crystal  space group  method  remark  result
Ga₅HfIr  P4/mmm, #123  r2SCAN meta-GGA  metallic, and in good metals electrons carry most of the heat  electronic thermal conductivity by Wiedemann Franz at 300 K 24 W/(m K); bulk over shear modulus 2.68; longitudinal sound speed 4.32 km/s; transverse sound speed 2.16 km/s; mean sound speed 2.42 km/s; Debye temperature 281 K; minimum lattice thermal conductivity 0.73 W/(m K)
ScRhIrSi2  I-4m2  r2SCAN meta-GGA  metallic, and in good metals electrons carry most of the heat  electronic thermal conductivity by Wiedemann Franz at 300 K 37 W/(m K); bulk over shear modulus 1.98; longitudinal sound speed 6.09 km/s; transverse sound speed 3.35 km/s; mean sound speed 3.73 km/s; Debye temperature 446 K; minimum lattice thermal conductivity 1.1 W/(m K)
IrRh₃  I4/mmm, #139  r2SCAN meta-GGA  metallic, and in good metals electrons carry most of the heat  electronic thermal conductivity by Wiedemann Franz at 300 K 120 W/(m K); bulk over shear modulus 1.68; longitudinal sound speed 6.06 km/s; transverse sound speed 3.49 km/s; mean sound speed 3.87 km/s; Debye temperature 481 K; minimum lattice thermal conductivity 1.3 W/(m K)
Ge₂Ru₃Sc₃Si  P6̄2m, #189  r2SCAN meta-GGA  metallic, and in good metals electrons carry most of the heat  electronic thermal conductivity by Wiedemann Franz at 300 K 8.8 W/(m K); bulk over shear modulus 1.63; longitudinal sound speed 6.41 km/s; transverse sound speed 3.72 km/s; mean sound speed 4.13 km/s; Debye temperature 490 K; minimum lattice thermal conductivity 1.2 W/(m K)
BMg₂  P3̄m1, #164  r2SCAN meta-GGA  metallic, and in good metals electrons carry most of the heat  electronic thermal conductivity by Wiedemann Franz at 300 K 120 W/(m K); bulk over shear modulus 1.52; longitudinal sound speed 7.89 km/s; transverse sound speed 4.67 km/s; mean sound speed 5.17 km/s; Debye temperature 614 K; minimum lattice thermal conductivity 1.5 W/(m K)
MgTaPd6  P4/mmm  r2SCAN meta-GGA  metallic, and in good metals electrons carry most of the heat  electronic thermal conductivity by Wiedemann Franz at 300 K 53 W/(m K); bulk over shear modulus 2.31; longitudinal sound speed 4.87 km/s; transverse sound speed 2.55 km/s; mean sound speed 2.85 km/s; Debye temperature 343 K; minimum lattice thermal conductivity 0.90 W/(m K)
Al₃Hf₂Ti₂  P6/mmm, #191  r2SCAN meta-GGA  metallic, and in good metals electrons carry most of the heat  electronic thermal conductivity by Wiedemann Franz at 300 K 31 W/(m K); bulk over shear modulus 1.27; longitudinal sound speed 5.93 km/s; transverse sound speed 3.68 km/s; mean sound speed 4.05 km/s; Debye temperature 464 K; minimum lattice thermal conductivity 1.1 W/(m K)
AlBaGeZn₂  I4mm, #107  r2SCAN meta-GGA  metallic, and in good metals electrons carry most of the heat  electronic thermal conductivity by Wiedemann Franz at 300 K (PBEsol) 28 W/(m K); bulk over shear modulus 1.47; longitudinal sound speed 4.39 km/s; transverse sound speed 2.62 km/s; mean sound speed 2.90 km/s; Debye temperature 309 K; minimum lattice thermal conductivity 0.68 W/(m K)
MoPZr  P6̄2m, #189  r2SCAN meta-GGA  metallic, and in good metals electrons carry most of the heat  electronic thermal conductivity by Wiedemann Franz at 300 K 14 W/(m K); bulk over shear modulus 1.71; longitudinal sound speed 6.97 km/s; transverse sound speed 4.00 km/s; mean sound speed 4.44 km/s; Debye temperature 525 K; minimum lattice thermal conductivity 1.3 W/(m K)
Mg2Cu3Zn  R-3m  r2SCAN meta-GGA  metallic, and in good metals electrons carry most of the heat  electronic thermal conductivity by Wiedemann Franz at 300 K 150 W/(m K); bulk over shear modulus 2.21; longitudinal sound speed 5.19 km/s; transverse sound speed 2.76 km/s; mean sound speed 3.08 km/s; Debye temperature 377 K; minimum lattice thermal conductivity 1.0 W/(m K)
CNP₂V₄  P3̄m1, #164  r2SCAN meta-GGA  metallic, and in good metals electrons carry most of the heat  electronic thermal conductivity by Wiedemann Franz at 300 K 18 W/(m K); bulk over shear modulus 1.70; longitudinal sound speed 8.75 km/s; transverse sound speed 5.02 km/s; mean sound speed 5.58 km/s; Debye temperature 747 K; minimum lattice thermal conductivity 2.1 W/(m K)
SnTbZn  P6₃/mmc, #194  r2SCAN meta-GGA  metallic, and in good metals electrons carry most of the heat  electronic thermal conductivity by Wiedemann Franz at 300 K 24 W/(m K); bulk over shear modulus 1.43; longitudinal sound speed 4.10 km/s; transverse sound speed 2.47 km/s; mean sound speed 2.73 km/s; Debye temperature 285 K; minimum lattice thermal conductivity 0.62 W/(m K)
CuOSc₃  Cmcm, #63  r2SCAN meta-GGA  metallic, and in good metals electrons carry most of the heat  electronic thermal conductivity by Wiedemann Franz at 300 K 7.0 W/(m K); bulk over shear modulus 1.96; longitudinal sound speed 6.37 km/s; transverse sound speed 3.51 km/s; mean sound speed 3.91 km/s; Debye temperature 461 K; minimum lattice thermal conductivity 1.2 W/(m K)
Hg₂In₂Sr  I4/mmm, #139  r2SCAN meta-GGA  metallic, and in good metals electrons carry most of the heat  electronic thermal conductivity by Wiedemann Franz at 300 K 36 W/(m K); bulk over shear modulus 2.71; longitudinal sound speed 2.78 km/s; transverse sound speed 1.38 km/s; mean sound speed 1.55 km/s; Debye temperature 153 K; minimum lattice thermal conductivity 0.34 W/(m K)
GaLaSiY  Amm2, #38  r2SCAN meta-GGA  metallic, and in good metals electrons carry most of the heat  electronic thermal conductivity by Wiedemann Franz at 300 K 11 W/(m K); bulk over shear modulus 1.47; longitudinal sound speed 4.93 km/s; transverse sound speed 2.95 km/s; mean sound speed 3.26 km/s; Debye temperature 332 K; minimum lattice thermal conductivity 0.70 W/(m K)
AlB₈Nb₂Ta  P6/mmm, #191  r2SCAN meta-GGA  metallic, and in good metals electrons carry most of the heat  electronic thermal conductivity by Wiedemann Franz at 300 K 49 W/(m K); bulk over shear modulus 1.52; longitudinal sound speed 8.14 km/s; transverse sound speed 4.82 km/s; mean sound speed 5.34 km/s; Debye temperature 762 K; minimum lattice thermal conductivity 2.3 W/(m K)